Formula  Space group  Case  measured  Theory  Remark  Result
epsilon-TaN  P-62m  -  a = 5.185, c = 2.908 Å (ε, hexagonal, powder, Debye-Scherrer X-ray diffraction), density = 14.1 g/cm³ (hexagonal, directly measured, not X-ray density)  PBEsol  -  cell length a 5.183 Å; unit cell dimension c 2.899 Å; volumetric mass density 14.40 g/cm³; average nearest-neighbor distance 2.078 Å; distance from nitrogen to the closest atom in its first coordination shell 2.039 Å; longest N–neighbour distance in the first coordination sphere 2.155 Å
LiPd2Mn  Fm-3m  -  -  PBEsol  -  magnetic moment per atom 1.12 μB/atom
BeGeAs2  R3m  fixed BeSnAs2 cell  -  PBE  -  average nearest-neighbor distance 2.430 Å; ⟨d⟩ from the Ge site to its 4 NNs 2.559 Å
MoTa  Cmmm  -  -  r2SCAN  -  speed of sound (shear waves, polycrystal) 2.403 km/s; Debye temperature derived from elastic moduli 314.8 K
CdCaF4  P4/mmm  fixed CaMgF4 cell  -  PBE  -  static relative permittivity 6.1
Ni2CoRuSi8  P2/m  at 2.5 gigapascals  -  PBEsol  -  average DOS within approximately ±0.4 eV of the Fermi level 0.283 states/eV per atom
Ga2GeSiO7  Cm  -  -  r2SCAN+D3(BJ)-ATM  -  effective mass of electrons 0.35 m0
ZnMgO2  P3m1  under biaxial strain of -3% in the (0001) plane  Mg0.5Zn0.5O (alloy): band gap = 4.5 eV (film)  GW (G0W0 from PBE)  -  computed VBM–CBM gap 3.60 eV
V2S5  Pmmn  -  -  PBE  -  ΔE_f -0.53 eV atom⁻¹
B2 CoAl  Pm-3m  +4.5% uniaxial strain along [111], other dimensions held  -  SevenNet-0 (machine-learned potential)  -  ΔE vs. the undeformed cell 20.14 meV atom⁻¹; uniaxial stress (+ tensile, − compressive) 11.09 GPa
In3P2As  P3m1  -  -  revPBE+D3(BJ)  -  ΔE_f -0.12 eV atom⁻¹
In4Se3S  P3m1  -  -  PET-MAD-S 1.6+D3(BJ) (machine-learned potential)  without LO-TO splitting  highest-frequency Γ mode without LO–TO splitting 274 cm-1
AlGa2LuO6  Cm  -  -  PBE  doubtful  cell length a 12.78 Å
Ta2HfSi3C6  P3m1  -  -  PBE  -  ΔE_f -0.03 eV atom⁻¹
Ba2TiSnO6  Fm-3m  -2.4% biaxial strain in the (001) plane  -  rigid-ion Morse (force field)  -  atomic volume 13.1 Å3/atom
Hg-1223 (Cu3Ca2Ba2HgO8)  -  under biaxial strain of -0.75% in the (100) plane  -  PBEsol  -  average DOS within approximately ±0.4 eV of the Fermi level 0.159 states/eV per atom; ΔE vs. the undeformed cell 1.036 meV atom⁻¹; mean biaxial stress (tension positive) -1.290 GPa